DFT results

Q: What does PBE0-D4//rev-vdW-DF2 give for gaseous CuC8H17N2 in the saturated vapor over solid Cu2(iPr-amd)2 (molecular crystal, SG C2/c, 4 f.u./primitive cell) (remark: the same calculation in rev-vdW-DF2 missed its lab check on differences between like compounds; melting and decomposition are ignored; this method overstates metal-organics' vapor pressures, on average over tenfold; a very soft mode may overstate the entropy and pressure)?
A: The mole fraction (at the temperature where the vapor pressure is 1 Torr) is 1.3e-19.

Q: What does PBE0-D4//rev-vdW-DF2 give for gaseous Zr2F8 in the saturated vapor over solid ZrF4 (framework structure, space group P42/m, 8 formula units per primitive cell) (remark: the same calculation in rev-vdW-DF2 missed its lab check on differences between like compounds; melting and decomposition are ignored)?
A: The mole fraction (at the temperature where the vapor pressure is 1 Torr) is 0.00059.

Task: estimate the rev-vdW-DF2 result for gaseous AlC8ClH19N in the saturated vapor over solid Al2(NEt2)2(tBu)2Cl2 (hypothetical molecular crystal built by substitution in the Ga analogue's structure, P1̄, 1 f.u. in the primitive cell) (remark: this method missed its lab check on differences between like compounds; melting and decomposition are ignored; this method overstates metal-organics' vapor pressures, on average over tenfold; this functional's sublimation energies depend on the pseudopotentials).
Answer: mole fraction (at the temperature where the vapor pressure is 1 Torr) 0.00011

Task: estimate the rev-vdW-DF2 result for gaseous BiI3 in the saturated vapor over solid BiI3 (layered R3̄ structure, 2 f.u. per primitive cell) (remark: this method missed its lab check on differences between like compounds; melting and decomposition are ignored; this functional's sublimation energies depend on the pseudopotentials).
Answer: mole fraction (at the temperature where the vapor pressure is 1 Torr) 1

Q: What does PBE0-D4//rev-vdW-DF2 give for gaseous Zn2(C7H16NO)2(Et)2 in the saturated vapor over solid Zn2(C7H16NO)2(Et)2 (C7H16NO has SMILES CN(C)CCC(C)(C)[O-]) (molecular crystal, space group P21/c, 2 formula units per primitive cell) (remark: the same calculation in rev-vdW-DF2 missed its lab check on differences between like compounds; melting and decomposition are ignored; this method overstates metal-organics' vapor pressures, on average over tenfold)?
A: The mole fraction (at the temperature where the vapor pressure is 1 Torr) is 1.

Task: estimate the rev-vdW-DF2 result for gaseous AlC8H18NO in the saturated vapor over solid Al2(C6H12NO)2(Me)4 (C6H12NO has SMILES CC([O-])=NC(C)(C)C) (molecular crystal, space group C2) (remark: this method missed its lab check on differences between like compounds; melting and decomposition are ignored; this method overstates metal-organics' vapor pressures, on average over tenfold; this functional's sublimation energies depend on the pseudopotentials).
Answer: mole fraction (at the temperature where the vapor pressure is 1 Torr) 1

Q: What does rev-vdW-DF2 give for gaseous CuC9H20N3 in the saturated vapor over solid Cu2(iPr-guan)2 (C2221 molecular crystal, primitive cell of 2 formula units) (remark: this method missed its lab check on differences between like compounds; melting and decomposition are ignored; this method overstates metal-organics' vapor pressures, on average over tenfold; this functional's sublimation energies depend on the pseudopotentials)?
A: The mole fraction (at the temperature where the vapor pressure is 1 Torr) is 4e-20.

Task: estimate the rev-vdW-DF2 result for gaseous MoCl5 in the saturated vapor over solid Mo2Cl10 (molecular solid, P1̄, 1 f.u. per primitive cell) (remark: this method missed its lab check on differences between like compounds; melting and decomposition are ignored; the crystal has an imaginary mode; the crystal's vibrations may need more k-points; the crystal's electronic state is unsure; this functional's sublimation energies depend on the pseudopotentials).
Answer: mole fraction (at the temperature where the vapor pressure is 1 Torr) 1

Task: estimate the rev-vdW-DF2 result for gaseous W2F8S2 in the saturated vapor over solid WSF4 (chain structure, space group Pca21, 8 formula units per primitive cell) (remark: this method missed its lab check on differences between like compounds; melting and decomposition are ignored; this functional's sublimation energies depend on the pseudopotentials).
Answer: mole fraction (at the temperature where the vapor pressure is 1 Torr) 0.00011

Q: What does r2SCAN-D4//rev-vdW-DF2 give for gaseous WBr4S in the saturated vapor over solid W2Br8S2 (molecular crystal, SG P21/c, 2 f.u./primitive cell) (remark: the same calculation in rev-vdW-DF2 missed its lab check on differences between like compounds; melting and decomposition are ignored; the crystal's vibrations may need more k-points)?
A: The mole fraction (at the temperature where the vapor pressure is 1 Torr) is 1.

Task: estimate the PBE0-D4//rev-vdW-DF2 result for gaseous AlCCl2H3O in the saturated vapor over solid Al3(OMe)3Cl6 (molecular crystal, SG P21/c, 4 f.u./primitive cell) (remark: the same calculation in rev-vdW-DF2 missed its lab check on differences between like compounds; melting and decomposition are ignored; this method overstates metal-organics' vapor pressures, on average over tenfold).
Answer: mole fraction (at the temperature where the vapor pressure is 1 Torr) 7.1e-14

Task: estimate the r2SCAN-D4//rev-vdW-DF2 result for gaseous Cu2(C10H17N2)2 in the saturated vapor over solid Cu2(C10H17N2)2 (C10H17N2 has SMILES CC1(C)CC2CC(C)(C)[N-]C2=N1) (orthorhombic molecular crystal in Pbca with 4 formula units in the unit cell) (remark: the same calculation in rev-vdW-DF2 missed its lab check on differences between like compounds; melting and decomposition are ignored; this method overstates metal-organics' vapor pressures, on average over tenfold).
Answer: mole fraction (at the temperature where the vapor pressure is 1 Torr) 1